First-principles data

carborundum (SiC) (P6_3mc), Si PKA, 4H, one of the inequivalent sites, 4 bonds to C, 192-atom cell, T = 0 K, recoil ~3° off [0001], 3° off the vector to a bonded neighbor, impact parameter b = 0.1 Å for C lying 1.9 Å ahead, E_PKA = 61.6 eV, single run | r2SCAN molecular dynamics | final N_vac(C) 0.00 | final N_vac(Si) 0.00 | residual misplaced atom count (interstitial, shifted or anti-site) 2 | number of replacement atoms (excluding antisites) 0.00 | final PKA distance d_final from its starting site 1.6 Å